a-SiO₂ (4.1 OH/nm²), reaction O-H* + MoO2Cl2 → O-MoO2Cl* + HCl at a full inhibitor layer of butanoic acid (bound by nPrCOOH + OH* → C4H7O2* + H2O; 3.4 per nm²), less one molecule per cell,, slab cell with a surface area of 1.45 nm² / r2SCAN+rVV10 (remark: one patch of a glass that a learned potential made; the slab has a lower form) / qB(reacting O, TS) from Bader charge analysis: -1.43 e / qB(reacting H, TS) from Bader charge analysis: 0.49 e / qB(reacting Mo, TS) from Bader charge analysis: 2.63 e / qB(reacting Cl, TS) from Bader charge analysis: -0.53 e